First-principles data

We ran optB88-vdW//rev-vdW-DF2 on the nitrogen adatom on the (111) face of rhodium with a pre-existing C5H5 adlayer of 1.9 rings per nm² (supercell area of 1.57 nm²) (remark: the same calculation in rev-vdW-DF2 missed its lab check on clean surfaces) and found that its ΔE_form (ref. NH3(g) and H2(g)) is 0.36 eV.
We ran optB88-vdW//rev-vdW-DF2 on RhCl on MnP-type RhSi(011) (axes b < a < c), Si termination, precovered with 7.6 Cl per nm² (supercell area of 1.58 nm²) (remark: the same calculation in rev-vdW-DF2 missed its lab check on clean surfaces; the surface itself rearranges; the layer rearranges into a higher form than its reference, and a lower one may exist) and found that its formation energy relative to Rh(s), HCl(g) and H2(g) is 0.14 eV.
We ran HISS on interstitial O near the Al2O3/GaN(0001) interface (0.1 Å into the amorphous Al2O3 from interface 2, the N face, (000-1), of GaN against Al2O3, bonded to 3 Al at charge 0, bonded to 3 Al at charge -2, Fermi level at the VBM of GaN, against O2 molecules) (remark: one site in one model; the defect moves or rebonds away from this site; not checked against measurements) and found that its ΔEf, charge state 0 is 0.35 eV.
When CH3C(CH3)NCCH3 adsorbed on Al-terminated Ni2Al3(10-11) is calculated with optB88-vdW//rev-vdW-DF2 (remark: the same calculation in rev-vdW-DF2 missed its lab check), the formation energy w.r.t. CH4(g) + NH3(g) + H2(g) is 3.39 eV.
When V_O near the SiO2/polar-face 4H-SiC interface (model 3) (interface 2, 4H-SiC C face (C face = (000-1)) against amorphous SiO2, 5.2 Å into the SiO2, site bonded to 2 Si, EF = EV(4H-SiC), O2 gas-phase molecules) is calculated with HISS (remark: one site in one model; not checked against measurements), the ΔEf, charge state +1 is 5.73 eV and the ΔEf, charge state 0 is 6.36 eV.
When CH2OH adsorbed on Mo(110) precovered with 2.3 (EtCp) per nm² (1.75 nm² cell) is calculated with r2SCAN+rVV10//rev-vdW-DF2 (remark: the same calculation in rev-vdW-DF2 missed its lab check on clean surfaces), the formation energy w.r.t. CH4(g) + H2O(g) + H2(g) is 0.76 eV.
We ran rev-vdW-DF2 on CH2CH2I adsorbed on Ir(111) precovered with 1.9 (MeCp) per nm² (1.61 nm² cell) (remark: this method missed its lab check on clean surfaces) and found that its formation energy w.r.t. CH4(g) + HI(g) + H2(g) is 0.69 eV.
When an interstitial O atom near the interface of a SiO2 layer on Si(110) (1.7 Å from interface 1 into the Si, 2×Si bonds at Q = 0, 2×Si bonds at Q = -2, EF at Si valence-band top, chemical potential from the isolated O2 molecule) is calculated with r2SCAN (remark: one site in one model; its rebonding leaves an atom further out short of a bond; its depth differs with its charge; not checked against measurements), the ΔEf, charge state -1 is 0.12 eV and the ΔEf, charge state -2 is 0.84 eV.